Simulation summary

## Ga4Se3S in P63mc
r²SCAN+rVV10 results
theoretical least direct gap: 1.54 eV

## Heusler Co2MnGe
r2SCAN results
net magnetic moment: 1.25 μB per atom
measured: saturation moment per atom = 1.28 μB

## Li4UO5 in I4/m
r²SCAN+U results
theoretical band gap: 2.36 eV

## Sc2TiN3 in P-3m1, (10-12) slab
r2SCAN results
work function: 2.47 eV

## Ba4Cu2Sc2O9 in Fmmm
r²SCAN+U results
formation energy: -2.76 eV per atom

## Sc3GaN2 in P63/mmc
anisotropic Eliashberg theory in r²SCAN results
superconducting temperature by anisotropic Eliashberg theory in r2SCAN, with any correction for spin-orbit coupling: 8.6 K

## karrooite (MgTi2O5) in Cmcm
HSE06 results
remark: with a line 73% as strong at 632 cm⁻¹
frequency of the strongest Raman line in HSE06: 159 cm⁻¹

## CuScS2 in P3m1
Boltzmann equation in r²SCAN results
share of the lattice thermal conductivity that is tunnelling between modes at 300 K by the Boltzmann equation in r2SCAN: 3.57 %
ratio of the best direction's lattice thermal conductivity to the worst's at 300 K by the Boltzmann equation in r2SCAN: 1.34
lattice thermal conductivity in its worst direction at 300 K by the Boltzmann equation in r2SCAN: 3.60 W/(m K)
mean width of the phonons, as a share of their frequency, at 300 K by the Boltzmann equation in r2SCAN: 3.28 %
mean lattice thermal conductivity in r2SCAN at 300 K: 4.4 W/(m K)

## CuHg2Te3 in Imm2, (110) surface
r²SCAN+rVV10 results
surface energy: 0.43 J/m²

## Li3Cu2Al3 in R3m
time-dependent r²SCAN results
main peak of electron energy loss by TDDFT: 14.8 eV

## Ta4Nb2C5 in C2/m
r2SCAN results
phonon-limited resistivity at 300 K along the best direction in r2SCAN: 29.39 μΩ cm
ratio of the highest to the lowest resistivity by direction in r2SCAN: 1.50
phonon-limited resistivity at 77 K by Ziman's formula in r2SCAN: 3.92 μΩ cm
rise of the phonon-limited resistivity with temperature at 300 K in r2SCAN: 0.434 % per K
Drude lifetime of the electrons at 300 K in r2SCAN: 9.7 fs
plasma energy in r2SCAN: 3.84 eV

## Ag2MgGeS4 in I-4, temperature: 300, mass of: Ag, mass: 24.0
Boltzmann equation in r²SCAN, with Ag's mass set to 24 results
mean lattice thermal conductivity at 300 K by the Boltzmann equation in r2SCAN, with one element's mass changed: 1.47 W/(m K)
lattice thermal conductivity in its best direction at 300 K by the Boltzmann equation in r2SCAN, with one element's mass changed: 1.51 W/(m K)
lattice thermal conductivity in its worst direction at 300 K by the Boltzmann equation in r2SCAN, with one element's mass changed: 1.39 W/(m K)
ratio of the best direction's lattice thermal conductivity to the worst's at 300 K by the Boltzmann equation in r2SCAN, with one element's mass changed: 1.09
mean lattice thermal conductivity with one isotope of each element at 300 K by the Boltzmann equation in r2SCAN, with one element's mass changed: 1.48 W/(m K)
mean width of the phonons, as a share of their frequency, at 300 K by the Boltzmann equation in r2SCAN, with one element's mass changed: 5.79 %

## ZrSnTe in P4/nmm
r²SCAN+rVV10, with independent particles results
film's extinction coefficient k at 365 nm: 2.78
film's refractive index n at 365 nm: 3.56

## AgGaTeSe in I212121
r²SCAN+rVV10 with the gap of HSE06, with independent particles results
highest principal refractive index at 1550 nm: 2.93

## KAlSb4 in Pnma
TASK results
theoretical excess of the least direct gap over the band gap in TASK: 0.00 eV

## Ho2Hf2O7 in Fd-3m
HSE06 results
remark: 4f levels left out
theoretical least direct gap: 4.56 eV

## GeAs2Se4 in R-3m
vdW-DF-cx results
density: 5.74 g/cm³
energy above competing phases: 1 meV/atom

## Ho6Cu16Al7 in Fm-3m
r2SCAN results
remark: 4f moments left out
net magnetic moment: 0.00 μB per atom

## AgAlGeSe4 in I-4
r2SCAN results
bulk modulus: 36 GPa

## Hg3ZnS4 in I-42m, wavelength: 355, thickness: 2000, diameter: 50, bias: 3, gap: HSE06, bands: semilocal
HSE06, with r²SCAN's spin-orbit correction results
theoretical band gap in the photodiode: 0.98 eV

## CrP2O7 in P21, temperature: 300
HSE06 results
share of the heat-carrying phonons' scattering that is by four-phonon collisions at 300 K by the Boltzmann equation in HSE06: 20.6 %
free path beyond which half of the heat is carried at 300 K by the Boltzmann equation in HSE06: 16.2 nm

## Ag2HgSI2 in Cmc21
HSE06 results
theoretical band gap: 2.27 eV

## Y2ZrN3 in P-3m1, (10-12) surface
PBEsol results
surface energy: 1.28 J/m²

## Ge2N3H in Cmc21
r2SCAN results
theoretical band gap: 3.54 eV

## TaNbC2 in R-3m
Ziman's formula (on r²SCAN's electron-phonon coupling, with PBEsol's spin-orbit correction) results
rise of the phonon-limited resistivity with temperature at 300 K in r2SCAN, with any correction for spin-orbit coupling: 0.398 % per K

## GeSi3 in P-4m2, (101) slab
r2SCAN results
remark: may be polar
surface energy: 1.49 J/m²

## Ta2Ru in I4/mmm, (116) slab
r2SCAN results
surface energy: 2.78 J/m²

## Ag2CdSnTe3S in P1
r2SCAN results
volume: 31.4 Å³ per atom

## CaMg2F6 in P-31m, temperature: 300
Boltzmann equation in r²SCAN results
mean lattice thermal conductivity in r2SCAN at 300 K: 8.49 W/(m K)
lattice thermal conductivity in its worst direction at 300 K by the Boltzmann equation in r2SCAN: 6.34 W/(m K)
ratio of the best direction's lattice thermal conductivity to the worst's at 300 K by the Boltzmann equation in r2SCAN: 1.51
mean width of the phonons, as a share of their frequency, at 300 K by the Boltzmann equation in r2SCAN: 1.58 %
share of the lattice thermal conductivity that is tunnelling between modes at 300 K by the Boltzmann equation in r2SCAN: 4.94 %

## HgTeSe2 in P42/ncm, (001) slab
r²SCAN+rVV10 results
surface energy: 0.18 J/m²

## K2HfF6 in C2/c
r²SCAN0, of the electrons alone, at long wavelengths results
birefringence: 0.023
refractive index: 1.453
measured: refractive index = 1.461 (at 589 nm, middle principal value)

## Ga2GeTe in I-42d
r2SCAN results
volume: 26.5 Å³ per atom